First-principles data

HfZrSnSe5S, freestanding sheet | optB88-vdW | electron affinity χ 5.5 eV